Simulation summary

When Mg12Zn2In3Ga (P-6) is calculated with DFT-LDA, the volume per atom is 20.0 A^3/atom.
We ran WC on a Mo atom occupying a Cr lattice site (site 2 of 4) in Ta3Cr8Ga (P3m1) (1 in 24) (remark: doubtful: it includes the strain energy of another functional's geometry) and found that its substitution energy is 0.37 eV.
When an In atom occupying a Hg lattice site in K2HgSnSe4 (I-42m) (1 in 4) is calculated with r²SCAN (remark: doubtful: a missing or small moment may come from starting with too little spin, or none), the calculated occupied-unoccupied gap is 0.000 eV.
When a neutral Zr-on-Cu antisite in HfZr2Cu (P4/mmm) (32-atom cell) is calculated with r²SCAN, the mean outward relaxation of the nearest neighbours around the defect is 0.055 Å and the largest displacement magnitude among host-lattice atoms is 0.078 Å.
When Hf3Te2 (I4/mmm) is calculated with HSE12s, the DOS within ~0.4 eV of EF is 0.426 states/eV per atom.
We ran vdW-DF-cx on a neutral Ge vacancy (site 2 of 5) in Ti5Pt4NiGe5 (Cm) (45-atom cell) (remark: doubtful: the moment doesn't fit the electron count, so bands are partly filled on this k-mesh) and found that its total magnetic moment per cell is 0.876 Bohr magnetons and its largest atomic spin magnetic moment is 0.124 Bohr magnetons.
When Br substituting for Se (site 6 of 6) in WMo3Se6Te2 (Cm) (1 in 12) is calculated with rVV10, the substitution energy is 0.85 eV.
When TiTaAl2C4 (C2/m) is calculated with r²SCAN, the heat of formation is -0.27 eV per atom.
When NbV3Rh4In2 (Amm2) is calculated with HSE, the calculated energy gap is 0.00 eV.
We ran N12-SX on a (100)-oriented slab of Zr2AlSi2 (about 8 Å thick (on the ordered crystal's own axes), with In for the outermost Al) and found that its calculated energy gap is 0.00 eV.
We ran PBEsol+SOC on a (111) film of CoPt3 (about 11 Å thick) and found that its magnetization M is 0.69 Bohr magnetons per atom.
We ran GAM on a (11-20)-oriented InGaF6 surface (R-3) (12.9 Å film) and found that its valence band maximum below the vacuum level is 9.58 eV.
When PtPd3Te8 (C2/m) is calculated with r²SCAN+D3(BJ), the cell length a is 10.34 Å, the cell length b is 8.088 Å, the cell length c is 8.676 Å, the mass per unit volume is 8.702 g/cm^3, the mean NN distance is 2.698 Å and the lattice parameter β (conventional cell) is 126.1 deg.
We ran PBEsol+DMFT on the (0001) surface of MnPt3Sb8 (R-3) (11.1 Å film) (remark: not the ground state) and found that its largest long-lived d-shell local moment in the paramagnetic state is 3.125 Bohr magnetons and its maximum instantaneous local moment of a d shell is 3.339 Bohr magnetons.
When TaNiPdAu (F222) is calculated with HSE12s, the DOS within ~0.4 eV of EF is 0.555 states/eV per atom, the polycrystalline shear modulus in the Voigt-Reuss-Hill approximation is 57.65 GPa, the modulus of elasticity (Hill average) is 159.3 GPa, the νH is 0.381, the longitudinal wave velocity of the polycrystalline aggregate is 4.428 km/s and the transverse elastic wave velocity in the polycrystal is 1.940 km/s.
When an As atom occupying a Se lattice site (site 3 of 7) in Mg2Cd4HgSe7 (R3m) (1 in 28) is calculated with GGA-PBEsol (remark: doubtful: the moment doesn't fit the electron count, so bands are partly filled on this k-mesh), the total magnetic moment per cell is 0.556 Bohr magnetons and the largest atomic spin magnetic moment is 0.113 Bohr magnetons.